DFT results

(0001) Ni2TiSi surface (space group P63/mmc), spin-unpolarized by DFT-r2SCAN => surface energy 2.35 J/m^2
(0001) hexagonal perovskite Ba5Ta4O15 surface by the study of adsorption in HSE06 (starting from r2SCAN's structures) => HSE06 adsorption energy of CO -0.19 eV
Ag2Al2Te3S (space group C2) by a search for surface states (r2SCAN+rVV10) (remark: may differ on a face or cut of like energy) => calculated intrusion of empty surface bands into the bulk gap 0.00 eV, calculated extent of occupied surface states into the band gap 0.00 eV, calculated total in-gap energy width of surface states 0.00 eV
Cd3ZnTe4 (space group I-42m) by HSE06+D3 => E_form -0.48 eV/atom